Calculated properties

With DFT-r2SCAN, we obtain for monoclinic Se1 Ta1 Te1 (C2/m, #12) a spin polarisation of the current, negative for the minority spin of 0.0 %, a lowest plasma frequency of any direction of 1.47 eV, a highest plasma frequency of any direction of 3.71 eV, a resistivity times mean free path of 28.2 10⁻¹⁶ Ω m², a resistivity times mean free path, along the best axis of 14.3 10⁻¹⁶ Ω m² and a resistivity times mean free path, along the worst axis of 66.9 10⁻¹⁶ Ω m².

With DFT-HSE06, we obtain for CsGaO2 (Pbca) a calculated least direct gap of 4.99 eV.

Calculations on orthorhombic Br2 I1 Tl3 (Cmcm, #63) with r²SCAN+rVV10 yield a holes' distance to the next band at their edge of 0.10 eV, an electrons' least distance to the next band, among the states near their edge of 0.20 eV, a holes' least distance to the next band, among the states near their edge of 0.00 eV and a mean hole mass within the layers of 0.35 mₑ.

With DD-r²SCANH, we obtain for KCl3 (C2/m) an excess of the least direct gap over the band gap by DD-r2SCANH of 0.04 eV.

With r²SCAN+rVV10, we obtain for MgGe3Te4 (R3m) a mean electron effective mass of 0.18 m_e.

With r²SCAN+rVV10 with independent particles and G0W0's gap, we obtain for hexagonal Na1 Nb1 Te2 (P6_3/mmc, #194) an electronic permittivity by independent particles of 13.21 and a spread of the onset of absorption between polarisations of 0.45 eV.

With DFT-r2SCAN, we obtain for orthorhombic Ca1 N1 Nb1 O2 (Pmc2_1, #26) a volume of 12.4 Å³/atom.

With DFT-r2SCAN, we obtain for tetragonal Ce3 Ge1 O8 (I-42m, #121) a calculated least direct gap of 2.03 eV.

With linear response in PBEsol, we obtain for AlB2-type LuB2 (P6/mmm) an electron-phonon coupling λ of 0.35.

Calculations on YbCdPb (P-62m) with DFT-r2SCAN yield a formation energy of -0.47 eV/atom.

With DFT-r2SCAN, we obtain for double perovskite Ca2AlTaO6 a mean lattice thermal conductivity with one isotope of each element at 300 K by the Boltzmann equation in r2SCAN of 6.48 W/(m K) and a share of the heat-carrying phonons' scattering that is by four-phonon collisions at 300 K by the Boltzmann equation in r2SCAN of 6 %.

With r²SCAN+rVV10, we obtain for orthorhombic ordered ZrNI0.5Cl0.5 (Pmmn, #59) (remark: or more) an electron mass in the heaviest direction of 50 mₑ and a hole mass in the heaviest direction of 50 mₑ.